crystal  space group  case  lab value  functional  remark  result
K2Mg2SbBi  P4mm  -  -  DFT-PBE  -  unit-cell parameter a 4.890 Å; unit-cell edge length c 8.414 Å; mass per unit volume 3.777 g/cm^3; mean nearest-neighbour distance 3.204 Å
LuTaO4  P-4m2  -  -  MACE-MPA-0+D3(BJ) (machine-learned potential)  -  ΔEf -3.37 eV/atom
Zn₂Mg₆BN  P4/mmm  -  -  PBE+D3  -  density of states N(E) averaged over approximately EF ± 0.2 eV 0.420 states/eV per atom
Al₄Mn₃O₆F₆  I4̄3m  -  -  PBE+U  -  largest local spin magnetic moment μ_spin 4.620 Bohr magnetons
rutile TiO2  P42/mnm  -  band gap 3.0 eV (rutile, direct)  GW (G0W0 from PBEsol)  doubtful: the step to a band edge, which was taken from another method's bands, may not hold here  computed bandgap energy 3.25 eV
gallium aluminum oxide GaAlO₃  Cm  at 1.5 gigapascals  -  PBEsol+D3(BJ)  -  average electron effective mass 0.32 m₀
MgSrOS  R3m  at 12 gigapascals  -  HSE06@PBE  -  computed bandgap energy 3.61 eV
Al₃PAs₂  Imm2  -  -  DFT-PBEsol  -  unit-cell parameter a 3.965 Å; lattice constant b 11.89 Å; unit-cell edge length c 5.607 Å; mass per unit volume 3.288 g/cm^3; mean nearest-neighbour distance 2.400 Å
simple cubic bismuth  Pm3̄m  -  Bi (α-As type, R-3m): Poisson's ratio 0.33  DFT-PBEsol  -  second-order elastic constant C44 6.50 GPa; Poisson's ratio (Voigt–Reuss–Hill average) 0.335
magnesium cobalt oxide MgCoO₂  R3̄m  -  -  DFT (r2SCAN)  -  largest local spin magnetic moment μ_spin 2.571 Bohr magnetons
barium strontium hafnium oxide Ba₂SrHf₃O₉  P3̄m1  -  -  DFT-PBE  -  computed direct band gap 3.819 eV
ordered PbS₀.₅Te₀.₅  R3̄m  -  -  PET-OMAD-S (machine-learned potential)  -  average volume per atom 29.4 Å^3/atom